{"formula": "D019 yttrium trialuminide", "case": "(0001) in-plane biaxial strain of -2.4%", "xc": "LDA", "density of states within about 0.2 eV of the Fermi level [states/eV per atom]": 0.447, "mean in-plane stress, positive in tension [GPa]": -3.389}
{"formula": "SRO (SrRuO3)", "sg": "Imma, orthorhombic", "case": "(001) in-plane biaxial strain of +0.75%", "xc": "PBE", "density of states within about 0.2 eV of the Fermi level [states/eV per atom]": 0.391, "spin polarisation near the Fermi level [%]": -54.06, "largest spin moment on one atom [μB]": 1.067, "energy relative to the unstrained cell [meV/atom]": 1.137, "mean in-plane stress, positive in tension [GPa]": 1.918, "observed": "unstrained SrRuO3 (perovskite, Pnma): ordered moment 1.4 μB (for Ru, neutron diffraction)"}